Calculated properties

At the PBEsol on HSE06 geometries level, a substitutional Sb impurity complexed with C at an interstitial site in elemental silicon (charge +2, spin 1/2, about Cs symmetry, nucleus: Si with 4 Si at 2.34 to 2.36 Å, 3.25 Å from the atom with the most spin, mean of 2 alike) (remark: another electronic state than HSE06's; the isotropic part lacks core polarization) shows an isotropic HFCC of ²⁹Si of -7.36 MHz and an anisotropic ²⁹Si hyperfine constant b (A∥ = a + 2b) of -2.84 MHz.